Compound, Symmetry, Theory, Result
NaIn2I3, "Immm, #71", EV93, average high-frequency dielectric constant 5.255; zero-frequency electronic refractive index (directional average) 2.292
Mo2TaSi3, Amm2, DFT (r2SCAN), E_form -0.15 eV/atom
BeGa2SiN4, "I-42m, #121", HSE06+BSE, index of refraction at 589 nm (excitons included) 2.316
CaCdAg4S4, "C2/m, #12", DFT (r2SCAN), cell volume per atom 20.4 Å³ per atom